DFT results

Formula  Method  E_act vs. separately adsorbed reactants [eV]
reaction C2H4* + O* → CH2CH* + OH* on the Ir(100) surface  RPBE//rev-vdW-DF2  1.07